Calculated properties

Task: estimate the G0W0@ωB97X-D3(BJ)//ωB97X-D3(BJ) result for gaseous AlMe2(NEt2) (name: (diethylamido)dimethylaluminium).
Answer: binding energy of occupied level 1 counted down from the HOMO, degenerate levels counted once 8.3 eV

Q: What does G0W0@ωB97X-D3(BJ)//ωB97X-D3(BJ) give for gaseous GeH2Me2 (name: dimethylgermane)?
A: The binding energy of occupied level 1 counted down from the HOMO, degenerate levels counted once is 11.0 eV, the binding energy of occupied level 2 counted down from the HOMO, degenerate levels counted once is 11.3 eV, the binding energy of occupied level 3 counted down from the HOMO, degenerate levels counted once is 11.7 eV, the binding energy of occupied level 4 counted down from the HOMO, degenerate levels counted once is 14.1 eV, the binding energy of occupied level 5 counted down from the HOMO, degenerate levels counted once is 14.6 eV and the binding energy of occupied level 6 counted down from the HOMO, degenerate levels counted once is 17.4 eV.

Q: What does G0W0@ωB97X-D3(BJ)//ωB97X-D3(BJ) give for gaseous Rh(CO) (name: carbonylrhodium) (remark: not checked against measurements)?
A: The binding energy of occupied level 1 counted down from the HOMO, degenerate levels counted once is 7.5 eV, the binding energy of occupied level 2 counted down from the HOMO, degenerate levels counted once is 8.2 eV, the binding energy of occupied level 3 counted down from the HOMO, degenerate levels counted once is 9.0 eV, the binding energy of occupied level 4 counted down from the HOMO, degenerate levels counted once is 9.3 eV, the binding energy of occupied level 5 counted down from the HOMO, degenerate levels counted once is 9.6 eV and the binding energy of occupied level 6 counted down from the HOMO, degenerate levels counted once is 10.0 eV.

Q: What does G0W0@ωB97X-D3(BJ)//ωB97X-D3(BJ) give for gaseous Ga(OMe) (name: methoxogallium)?
A: The binding energy of occupied level 1 counted down from the HOMO, degenerate levels counted once is 9.4 eV.

Q: What does G0W0@ωB97X-D3(BJ)//ωB97X-D3(BJ) give for gaseous CoCl(CO) (name: carbonylchlorocobalt) (remark: not checked against measurements)?
A: The binding energy of occupied level 1 counted down from the HOMO, degenerate levels counted once is 9.2 eV, the binding energy of occupied level 2 counted down from the HOMO, degenerate levels counted once is 9.6 eV, the binding energy of occupied level 3 counted down from the HOMO, degenerate levels counted once is 10.1 eV, the binding energy of occupied level 4 counted down from the HOMO, degenerate levels counted once is 10.7 eV, the binding energy of occupied level 5 counted down from the HOMO, degenerate levels counted once is 10.9 eV and the binding energy of occupied level 6 counted down from the HOMO, degenerate levels counted once is 11.0 eV.

Q: What does G0W0@ωB97X-D3(BJ)//ωB97X-D3(BJ) give for gaseous MoCl2Br (name: bromodichloromolybdenum) (remark: not checked against measurements)?
A: The binding energy of occupied level 1 counted down from the HOMO, degenerate levels counted once is 9.2 eV, the binding energy of occupied level 2 counted down from the HOMO, degenerate levels counted once is 9.3 eV, the binding energy of occupied level 3 counted down from the HOMO, degenerate levels counted once is 9.8 eV, the binding energy of occupied level 4 counted down from the HOMO, degenerate levels counted once is 11.4 eV, the binding energy of occupied level 5 counted down from the HOMO, degenerate levels counted once is 12.0 eV and the binding energy of occupied level 6 counted down from the HOMO, degenerate levels counted once is 12.3 eV.

Q: What does G0W0@ωB97X-D3(BJ)//ωB97X-D3(BJ) give for gaseous TiCl(OMe)3 (name: chlorotrimethoxotitanium) (remark: not checked against measurements)?
A: The binding energy of occupied level 1 counted down from the HOMO, degenerate levels counted once is 10.5 eV, the binding energy of occupied level 2 counted down from the HOMO, degenerate levels counted once is 10.9 eV, the binding energy of occupied level 3 counted down from the HOMO, degenerate levels counted once is 11.4 eV, the binding energy of occupied level 4 counted down from the HOMO, degenerate levels counted once is 11.8 eV, the binding energy of occupied level 5 counted down from the HOMO, degenerate levels counted once is 12.1 eV and the binding energy of occupied level 6 counted down from the HOMO, degenerate levels counted once is 15.5 eV.